First-principles data

1. conversion of Y(OH)2(OYCl2(H2O))(H2O) into YCl2(OH)(H2O) and Y(OH)3(H2O) by reaction with H2O in water, undissociated molecules at 1 mol/L in pure water, no explicit solvent: ωB97M-V/C-PCM//B3LYP-D4 (remark: checked against only a few measurements) ΔG of reaction (25 °C) 45.8 kJ mol⁻¹
2. the aqueous reaction HF + Si(OH)3(OSiH3) → H2O + SiF(OH)2(OSiH3), undissociated molecules at 1 mol/L in pure water, no explicit solvent: PBE0-D3(BJ)/SMD//B3LYP-D4 (remark: checked against only a few measurements; the continuum hydrates HF too weakly) ΔG of reaction (25 °C) -31.6 kJ mol⁻¹
3. the aqueous reaction CH3C(O)OOH + Ge(OH)(GeH3)3 → CH3COOH + Ge(OH)(GeH3)2(OGeH3), undissociated molecules at 1 mol/L in pure water, no explicit solvent: DLPNO-CCSD(T)/CBS//B3LYP-D4 plus ωB97M-V/SMD solvation (remark: checked against only a few measurements) ΔG of reaction (25 °C) -369.4 kJ mol⁻¹
4. HF + Si(OH)2(GeH3)2 → SiF(OH)2(GeH3) + GeH4 (in water), undissociated molecules at 1 mol/L in pure water, no explicit solvent: DLPNO-CCSD(T)/CBS//B3LYP-D4 plus ωB97M-V/SMD solvation (remark: checked against only a few measurements; the continuum hydrates HF too weakly) ΔG of reaction (25 °C) -141.7 kJ mol⁻¹
5. the aqueous reaction H2O + SiF2(OH)(OSiH3) → SiH3(OH) + SiF2(OH)2, undissociated molecules at 1 mol/L in pure water, no explicit solvent: ωB97M-V/SMD//B3LYP-D4 (remark: checked against only a few measurements) ΔG of reaction (25 °C) 1.2 kJ mol⁻¹, ΔE_rxn (electronic) 16.8 kJ mol⁻¹
6. H2O2 + Ge(SiH3)(OSiH3)3 → H2O + Ge(OSiH3)4 (in water), undissociated molecules at 1 mol/L in pure water, no explicit solvent: PBE0-D3(BJ)/SMD//B3LYP-D4 (remark: checked against only a few measurements) ΔG of reaction (25 °C) -413.7 kJ mol⁻¹
7. H2O2 + Si(GeH3)3(OSiH3) → H2O + Si(GeH3)2(OGeH3)(OSiH3) (in water), undissociated molecules at 1 mol/L in pure water, no explicit solvent: PBE0-D3(BJ)/SMD//B3LYP-D4 (remark: checked against only a few measurements) ΔG of reaction (25 °C) -424.1 kJ mol⁻¹
8. conversion of Zn(OH)(OIn(OH)2(H2O))(H2O)2 into InCl(OH)2(H2O) and Zn(OH)2(H2O)2 by reaction with HCl in water, undissociated molecules at 1 mol/L in pure water, no explicit solvent: ωB97M-V/C-PCM//B3LYP-D4 (remark: checked against only a few measurements) ΔG of reaction (25 °C) -9.5 kJ mol⁻¹
9. the aqueous reaction HF + SiH(OH)(NH2)(SiH3) → SiF(OH)(NH2)(SiH3) + H2, undissociated molecules at 1 mol/L in pure water, no explicit solvent: DLPNO-CCSD(T)/CBS//B3LYP-D4 plus ωB97M-V/SMD solvation (remark: checked against only a few measurements; the continuum hydrates HF too weakly) ΔG of reaction (25 °C) -123.8 kJ mol⁻¹
10. reaction SiF2(NH2)(NHSiH3) + H3PO4 → SiH3(NH2) + SiF2(NH2)(OP(O)(OH)2) in water, undissociated molecules at 1 mol/L in pure water, no explicit solvent: ωB97M-V/SMD//B3LYP-D4 (remark: checked against only a few measurements) ΔG of reaction (25 °C) -19.2 kJ mol⁻¹, ΔE_rxn (electronic) -19.4 kJ mol⁻¹
11. aqueous reaction HF + Si(OH)3(OSiF(OSi(OH)3)2) → Si(OH)4 + Si(OH)3(OSiF2(OSi(OH)3)), undissociated molecules at 1 mol/L in pure water, no explicit solvent: DLPNO-CCSD(T)/CBS//B3LYP-D4 plus ωB97M-V/SMD solvation (remark: checked against only a few measurements; the continuum hydrates HF too weakly) ΔG of reaction (25 °C) -14.7 kJ mol⁻¹
12. aqueous reaction HF + H10OSi5 (SMILES O[SiH]1[SiH2][SiH2][SiH2][SiH2]1) → SiHF(OH)(SiH2SiH2SiH2SiH3), undissociated molecules at 1 mol/L in pure water, no explicit solvent: DLPNO-CCSD(T)/CBS//B3LYP-D4 plus ωB97M-V/SMD solvation (remark: checked against only a few measurements; the continuum hydrates HF too weakly) ΔG of reaction (25 °C) -115.8 kJ mol⁻¹
13. aqueous-phase reaction of H3PO4 with Si(OH)2(GeH3)2 to form Si(OH)2(GeH3)(OP(O)(OH)2) and GeH4, undissociated molecules at 1 mol/L in pure water, no explicit solvent: ωB97M-V/C-PCM//B3LYP-D4 (remark: checked against only a few measurements) ΔG of reaction (25 °C) -111.5 kJ mol⁻¹
14. reaction NH2OH + Ta(O)(OH)2(OTa(O)(OH)2) → Ta(O)(OH)2(ONH2) + Ta(O)(OH)3 in aqueous solution, undissociated molecules at 1 mol/L in pure water, no explicit solvent: DLPNO-CCSD(T)/CBS//B3LYP-D4 plus ωB97M-V/SMD solvation (remark: checked against only a few measurements) ΔG of reaction (25 °C) -8.4 kJ mol⁻¹
15. aqueous reaction H2O2 + H14Si9 (SMILES [SiH2]1[SiH]2[SiH2][SiH]3[SiH2][SiH]1[SiH2][SiH]3[SiH2]2) → H2O + H14OSi9 (SMILES O1[SiH]2[SiH2][SiH]3[SiH2][SiH]1[SiH2][SiH]([SiH2]2)[SiH2]3), undissociated molecules at 1 mol/L in pure water, no explicit solvent: r2SCAN-D4/SMD//B3LYP-D4 (remark: checked against only a few measurements) ΔG of reaction (25 °C) -460.6 kJ mol⁻¹
16. the aqueous reaction NH2OH + Si(NH2)(NHSiH3)3 → NH3 + Si(ONH2)(NHSiH3)3, undissociated molecules at 1 mol/L in pure water, no explicit solvent: ωB97M-V/SMD//B3LYP-D4 (remark: checked against only a few measurements) ΔG of reaction (25 °C) -39.7 kJ mol⁻¹, ΔE_rxn (electronic) -43.1 kJ mol⁻¹